Computed values

GGA-PBEsol run on polar orthorhombic (Pca21) HfO₂ with Sc on 6.25% of the cation sites and compensating vacancies on 1.56% of the O sites, epitaxially strained to the (111) plane of the polar phase at -2% biaxial strain, in its own lowest-energy orientation, single Hf₃₀Sc₂O₆₃ SQS (remark: not checked against measurements) finished: pseudocubic lattice parameter, shortest axis = 4.988 Å, middle pseudocubic lattice parameter = 5.022 Å, longest pseudocubic lattice parameter = 5.173 Å
r²SCAN on HSE06 geometries run on baddeleyite-type hafnium dioxide, defect pair of silicon at the hafnium position and silicon at the hafnium position, q = -1, S = 1/2, approximately C1 symmetry (remark: this charge is never the stable one) finished: spin population summed over all Hf atoms = 0.04 electrons, spin population summed over all O atoms = 0.35 electrons, spin population summed over all Si atoms = 0.61 electrons
harmonic transition-state theory on RPBE//rev-vdW-DF2 run on the reaction SiH(CH3)3* → SiH(CH3)2* + CH3* on Mo(110) precovered with 5.3 Br per nm², 1.12 nm² cell (remark: the layer rearranges into a higher form than its reference, and a lower one may exist; only an estimate, as no saddle converged; may be too fast, as any rise to the separated fragments isn't counted; the reactant is unbound in this method, so this means little) finished: 200 °C forward rate constant, log10(k/s⁻¹) = -1.6, 300 °C forward rate constant, log10(k/s⁻¹) = 0.6, 400 °C forward rate constant, log10(k/s⁻¹) = 2.1
r²SCAN run on 4H-carborundum (#186), defect pair of the nitrogen interstitial and nitrogen at the carbon position, cubic-like C lattice site (k), N↑ − N↓ = 1 at charge +1 and 0 at charge 0 (moments in μB), local-minimum but not lowest-energy structure at charge 0 (remark: it has rearranged away from the named sites; other motions may carry the capture; the carrier changes its orbital on the way; such barriers missed their lab check, and real ones can be far lower) finished: Marcus barrier height for electron trapping at the defect with charge +1 = 0.04 eV
r²SCAN ΔSCF run on rutile germanium oxide, defect pair of arsenic at the germanium position and aluminum at the germanium position, charge 0, atom: O with 1 As at 1.80 Å, 1 Al at 1.91 Å and 1 Ge at 1.93 Å, 1.8 Å from the defect (remark: such values missed their lab check) finished: O 1s core-level shift relative to the perfect crystal = 0.12 eV, O 1s initial-state CLS vs. defect-free bulk = 0.03 eV, core-hole screening component of the oxygen 1s XPS chemical shift vs. the defect-free crystal = 0.09 eV
HSE06-D3(BJ) on r²SCAN+rVV10 geometries run on bilayer of PtSSe (S-Pt-Se from the bottom) in AbC CbA stacking, anion positions in capital letters, lowest atomic plane first (remark: not checked against measurements) finished: potential step ΔV (upper minus lower vacuum) = 1507.4 mV
r²SCAN+rVV10 run on shorted FeCAP made of (001)-oriented Pca21 ZrO₂ and Mo(110) electrodes, 8 cation planes thick, bcc Mo strained to fit the film, abrupt single-domain model, polarization counted from cubic fluorite, with 1/2 F added for each outermost cation at its top interface, polarized toward the top interface (remark: not checked against measurements) finished: top-interface n-type SBH change from its stoichiometric value = 0.15 eV
PBE0-D3(BJ)/SMD//B3LYP-D4 run on the aqueous oxidation of the Si-Si bond of SiF3-Si(SiH3)2GeH3 (a cluster model of SiGe) by HO2⁻, 3 further explicit waters, etchant at 1 mol/L, multistep oxidation (remark: this method missed its lab check; the change with temperature is unreliable) finished: log10 of the per-bond transition state theory rate in s⁻¹ at 80 °C in 1 M etchant = 6.8